Computed values

* GaN, complex formed by the N self-interstitial and a Si-on-Ga substitution (N_i–Si_Ga), minimum-energy configuration at every charge state: HSE (remark: not checked against measurements) lowest principal value of the force dipole tensor at defect charge q = +1, Fermi level at the top of the valence band (positive when it dilates the crystal) 4.3 eV, middle of the three eigenvalues of the elastic dipole P, charge state q = +1, Fermi level pinned at the VBM, P > 0 for expansion 6.6 eV, elastic dipole tensor, max. principal value (q = +1, E_F at VBM, > 0 for expansion) 15.9 eV
* 4H-SiC [P63mc, #186], complex formed by a Si monovacancy and a C-on-Si antisite (V_Si–C_Si), minimum-energy configuration at every charge state: r²SCAN (remark: the spin is unsure; not checked against measurements) lowest principal value of the force dipole tensor at defect charge q = -2, Fermi level at the top of the valence band (positive when it dilates the crystal) -14.0 eV, middle of the three eigenvalues of the elastic dipole P, charge state q = -2, Fermi level pinned at the VBM, P > 0 for expansion -13.4 eV, elastic dipole tensor, max. principal value (q = -2, E_F at VBM, > 0 for expansion) 1.6 eV
* diamond cubic Si [Fd-3m], S on Si's site next to a vacancy of Si, in its lowest form at each charge: DD-r2SCAN (remark: the spin is unsure) lowest principal elastic dipole moment at charge 0 (positive sign: defect expands the lattice) -29.2 eV, intermediate eigenvalue of the elastic dipole tensor in charge state 0 (positive for lattice expansion) -9.7 eV, elastic dipole tensor, max. principal value (q = 0, > 0 for expansion) -2.0 eV
* m-HfO2, complex formed by a Hf monovacancy and a S-on-O substitution (V_Hf–S_O), minimum-energy configuration at every charge state: r²SCAN (remark: not checked against measurements) lowest principal value of the force dipole tensor at defect charge q = -4, Fermi level at the top of the valence band (positive when it dilates the crystal) 4.2 eV, middle of the three eigenvalues of the elastic dipole P, charge state q = -4, Fermi level pinned at the VBM, P > 0 for expansion 11.8 eV, elastic dipole tensor, max. principal value (q = -4, E_F at VBM, > 0 for expansion) 25.0 eV